Crystal; System; Method; Remark; Activation barrier from the separately adsorbed reactants [eV]; Reverse activation barrier from the separately adsorbed products [eV]; Energy of the transition state less that on the clean surface, both relative to the gas [eV]
surface step HCOOH* + Br* → HCOO* + HBr* on an Mo(110) slab carrying 5.3 preadsorbed Br atoms per nm²; supercell area of 1.12 nm²; rev-vdW-DF2; "this method missed its lab check on clean surfaces' barriers; the layer rearranges into a higher form than its reference, and a lower one may exist"; 1.35; 0.40; 1.16